First-principles data

1. *SiCl$_{3}$CH$_{3}$ → *CH$_{3}$ + *SiCl$_{3}$ on the Si-terminated (111) facet of NiSi$_{2}$: rev-vdW-DF2 length of the breaking C-Si bond in the transition state 2.57 Å, ν$_{imag}$ of the transition state (magnitude, slab frozen) 238 cm⁻¹, net QTAIM charge on the adsorbate in the transition state -0.40 e, ΔZPE‡ (forward) -0.05 eV